First-principles data

Q: What does MGGAC give for ScYSe3 [P2_1/m, #11]?
A: The hole mass (harmonic mean over directions) is 0.594 m_e.

Q: What does r2SCAN give for MoO3-II ([100]–[010] shear strain: +4.5%)?
A: The hole mass (harmonic mean over directions) is 1.762 m_e and the median energy of the optical transitions is 5.869 eV.

Task: estimate the r2SCAN result for B8 MgTe (ε_[11-20] = +2%, uniaxial).
Answer: hole mass (harmonic mean over directions) 0.339 m_e, energy relative to the unstrained cell 2.055 meV/atom and uniaxial stress, positive in tension 1.236 GPa

Q: What does GLLB-SC give for C6H14S5 [C2, #5] (at 3 GPa)?
A: The hole mass (harmonic mean over directions) is 1.590 m_e.

Task: estimate the rVV10 result for C6H6Se6 [P2_1/c, #14].
Answer: hole mass (harmonic mean over directions) 1.459 m_e

Q: What does PBEsol give for Be2CdZn2Se5 [I-4m2, #119]?
A: The hole mass (harmonic mean over directions) is 0.317 m_e.

Task: estimate the r2SCAN+D3(BJ) result for C18H14O2Se2 [P-1, #2] (biaxially strained by +1.5% in the (001) plane).
Answer: hole mass (harmonic mean over directions) 1.290 m_e, energy relative to the unstrained cell 0.234 meV/atom and mean in-plane stress, positive in tension 0.232 GPa

Q: What does GLLB-SC give for HfZrMo4O16 [C2, #5] (at 20 GPa)?
A: The hole mass (harmonic mean over directions) is 2.939 m_e.

Q: What does LDA give for RbKHgTe [F-43m]?
A: The hole mass (harmonic mean over directions) is 0.469 m_e, the shear modulus (Hill average) is 10.88 GPa, the Young's modulus (Hill average) is 27.75 GPa, the elastic constant C11 is 29.91 GPa and the elastic constant C12 is 15.99 GPa.

Task: estimate the PBEsol result for MgZn4Se4Te [Imm2] (-1.2% biaxial strain in the (001) plane) (remark: doubtful).
Answer: hole mass (harmonic mean over directions) 0.277 m_e

Q: What does r2SCAN give for Zn2MoO4 [C2/c, #15] (ε_[010] = +2.4%, uniaxial)?
A: The hole mass (harmonic mean over directions) is 0.380 m_e, the energy relative to the unstrained cell is 1.360 meV/atom and the uniaxial stress, positive in tension is 1.673 GPa.

Task: estimate the PBEsol result for stannite Cu2ZnGeS4 (ε_[001] = +2%, uniaxial).
Answer: hole mass (harmonic mean over directions) 0.241 m_e, median energy of the optical transitions 3.989 eV, energy relative to the unstrained cell 1.342 meV/atom and uniaxial stress, positive in tension 1.239 GPa

Task: estimate the HSE06+D3 result for nitronium nitrate (N2O5) [P63/mmc] (remark: doubtful).
Answer: hole mass (harmonic mean over directions) 3.684 m_e

Q: What does r2SCAN give for Na2ScPSe2S2 [P2/m]?
A: The hole mass (harmonic mean over directions) is 0.368 m_e.

Q: What does PBEsol give for ZrGeO4 [Pmmm, #47]?
A: The hole mass (harmonic mean over directions) is 2.028 m_e.

Task: estimate the LAK result for Ca4Mg2As2BiSb [Cm, #8] (ε_[001] = +1%, uniaxial).
Answer: hole mass (harmonic mean over directions) 0.403 m_e

Q: What does PBEsol give for Y4PdO7 [C2/m] (remark: doubtful)?
A: The hole mass (harmonic mean over directions) is 1.424 m_e.

Q: What does PBEsol give for PbSrAsSbO6 [F-43m] (remark: doubtful: the gap is so narrow that the bands may be inverted)?
A: The hole mass (harmonic mean over directions) is 0.584 m_e.

Q: What does r2SCAN+D3(BJ) give for Cd2Zn3Se5 [I-4m2, #119]?
A: The hole mass (harmonic mean over directions) is 0.277 m_e.

Task: estimate the rev-vdW-DF2 result for Sn2S3Se [C2/m, #12] ((001) in-plane biaxial strain of +2%, no out-of-plane cell relaxation) (remark: doubtful).
Answer: hole mass (harmonic mean over directions) 0.921 m_e

Q: What does rVV10 give for GeFBr [P2_1/m, #11] (with the lattice vectors of SnFBr)?
A: The hole mass (harmonic mean over directions) is 0.850 m_e.

Task: estimate the PBEsol result for 33R-SiC [R3m, #160] (biaxially strained by +1.2% in the (10-10) plane).
Answer: hole mass (harmonic mean over directions) 0.690 m_e, energy relative to the unstrained cell 4.934 meV/atom and mean in-plane stress, positive in tension 6.314 GPa
In the lab, unstrained SiC (phase not stated) shows a hole mass of 1 m_e (mean value).

Task: estimate the GLLB-SC result for K2CdSnI6 [R3, #146] (biaxially strained by -2% in the (0001) plane).
Answer: hole mass (harmonic mean over directions) 0.767 m_e

Task: estimate the LDA result for CAl4Br6O [R3m] (on the lattice of CAl4Cl6O) (remark: doubtful: this method may have relaxed the cell to another structure than the given one).
Answer: hole mass (harmonic mean over directions) 0.846 m_e